| compound | space group | system | theory | average outward displacement of the defect's nearest neighbors [Å] | displacement d_max of the most displaced host atom [Å] |
|---|---|---|---|---|---|
| Li3Sb | Fm-3m | neutral Li vacancy (next to 8 Li), 64-atom cell | GGA-PBEsol | -0.164 | 0.164 |
| AlGa2As2Sb | Imm2 | neutral gallium vacancy (next to 4 As), 30 atoms per supercell | r²SCAN | -0.128 | 0.143 |
| Ge3Si2C | P3m1 | neutral carbon vacancy, 24 atoms per supercell | r²SCAN | -0.236 | 1.313 |
| Pb4SSe3 | Pmmm | neutral Se-on-Pb antisite (site 3 of 3), 32-atom cell | GGA-PBEsol | -0.069 | 0.071 |
| SnGe7Si4 | P3m1 | neutral Si vacancy (site 4 of 4), 36-atom cell | GGA-PBEsol | -0.397 | 0.826 |
| ordered BeTe0.25Se0.75 | P-43m | neutral selenium vacancy, 32 atoms per supercell | r²SCAN | -0.089 | 0.111 |
| Al2Mg | I4/mmm | neutral aluminum vacancy, 27 atoms per supercell | r²SCAN | -0.018 | 0.090 |
| ordered W0.5Mo0.5Se1.5Te0.5 | P3m1 | neutral selenium vacancy (site 3 of 3), 24 atoms per supercell | PBE+D3(BJ) | -0.076 | 0.090 |
| Zn3SeTe2 | Cmc21 | neutral zinc vacancy (site 1 of 3), 24 atoms per supercell | GGA-PBE | -0.177 | 0.201 |
| W3MoSe4Te4 | P3m1 | neutral Se vacancy (site 1 of 4), 36-atom cell | rev-vdW-DF2 | -0.135 | 0.148 |
| Na3Cl2Br | P-6m2 | neutral sodium vacancy (next to 6 Cl), 24 atoms per supercell | GGA-PBE | 0.136 | 0.537 |
| NiS | P-3m1 | neutral S-on-Ni antisite, 36-atom cell | GGA-PBE | 0.068 | 0.093 |
| ordered Hf0.5Zr0.5STe | Pm | neutral sulfur vacancy (next to 2 Hf and 1 Zr), 24 atoms per supercell | r2SCAN+D3(BJ) | 0.396 | 0.403 |
| ordered Sc0.4Ga0.4Al0.2N | R-3m | neutral antisite scandium on the aluminum sublattice, 40 atoms per supercell | GGA-PBEsol | 0.067 | 0.071 |
| CaPtO3 | Cmcm | neutral Ca-on-Pt antisite, 30-atom cell | GGA-PBE | 0.177 | 0.202 |
| Cd3SSe2 | Cm | neutral selenium vacancy (site 3 of 4), 36 atoms per supercell | r²SCAN | -0.316 | 0.716 |
| CuAu-I ordered In0.5Ga0.5As | P-4m2 | neutral antisite indium on the gallium sublattice, 32 atoms per supercell | DFT-LDA | 0.127 | 0.127 |
| marcasite iron disulfide | - | neutral iron vacancy, 48 atoms per supercell | r²SCAN | 0.054 | 0.081 |
| ordered Cd0.5Hg0.5Te | R3m | neutral mercury vacancy, 28 atoms per supercell | GGA-PBEsol | -0.292 | 0.296 |
| rutile germanium dioxide | - | neutral germanium vacancy, 24 atoms per supercell | GGA-PBE | 0.085 | 0.108 |
| AlIn5As6 | P3m1 | neutral arsenic vacancy (site 3 of 6), 36 atoms per supercell | r²SCAN | -0.114 | 0.818 |
| WS3 (tungsten trisulfide) | Imma | neutral sulfur vacancy (3-fold site), 32 atoms per supercell | GGA-PBEsol | 0.075 | 0.207 |
| ordered W0.25Mo0.75S2 | Pmm2 | neutral antisite tungsten on the molybdenum sublattice (site 3 of 3), 24 atoms per supercell | PBE+D3(BJ) | 0.002 | 0.005 |
| SrPbTi2O6 | Pmm2 | neutral O vacancy (site 1 of 4), 40-atom cell | GGA-PBEsol | 0.203 | 0.230 |
| MnMgTe2 | P3m1 | neutral magnesium vacancy (site 1 of 3), 36 atoms per supercell | GGA-PBEsol | -0.252 | 0.262 |
| demicheleite-(Br) (bismuth sulfobromide) | - | neutral antisite bromine on the sulfur sublattice, 24 atoms per supercell | r2SCAN+D3(BJ) | 0.213 | 0.439 |
| ordered GaSe0.25S0.75 | P3m1 | neutral sulfur vacancy (site 2 of 3), 32 atoms per supercell | PBE+D3(BJ) | -0.193 | 0.196 |
| Rb2PdAgF6 | I4/mmm | neutral F vacancy, 30-atom cell | GGA-PBEsol | -0.196 | 0.260 |
| ordered W0.25Mo0.75SSe | Pm | neutral antisite selenium on the sulfur sublattice (site 2 of 4), 24 atoms per supercell | PBE+D3(BJ) | 0.022 | 0.029 |
| ordered InGa0.5Al0.5O3 | R3 | neutral indium vacancy (site 2 of 2), 40 atoms per supercell | GGA-PBEsol | 0.151 | 0.409 |
| ZnSiN2 | R3m | neutral Zn vacancy, 28-atom cell | GGA-PBE | -0.024 | 0.105 |
| AlGa2BSb4 | R3m | neutral gallium vacancy (site 2 of 2), 32 atoms per supercell | GGA-PBEsol | -0.322 | 0.420 |